Task: estimate the r2SCAN+rVV10 result for HfCl4 adsorbed on a full inhibitor layer of ethanol (bound by EtOH → C2H5O* + ½ H2; 4.2 per nm²) on bare Pt(111) surface (lateral cell area: 1.67 nm²) (remark: the reference layer relaxed to a lower form).
Answer: shortest adsorbate–surface Cl–Pt distance (Cl of the adsorbate, Pt of the surface) 2.64 Å, minimum interatomic distance between Hf of the adsorbed molecule and O of the inhibitor layer 2.23 Å, vertical distance of the precursor's Hf above the undisturbed layer's highest heavy atom 1.3 Å and sum of the Bader net atomic charges over the adsorbed molecule 0.01 e